{"formula": "CoPtPdNi", "sg": "Cmmm", "xc": "GGA-PBE", "magnetic moment [μB/atom]": 0.81}